Calculated properties

Pt2TiMg(110) slab (Fm-3m); PBEsol; E_vac − E_F 4.3 eV
Cu3Ta4O12 (Im-3); r2SCAN; calculated band gap E_g 0.0 eV
In8Lu9CsSe18 (C2/m); r2SCAN; E_form -1.5 eV atom⁻¹
Sc2ON(10-17) slab (R-3m); r2SCAN; surface energy σ 1.6 J m⁻²